formula  space group  functional  remark  heat of formation [eV atom⁻¹]
PbCd4S5  I4/mmm  DFT-HSE06  doubtful: it includes the strain energy of another functional's geometry  -0.56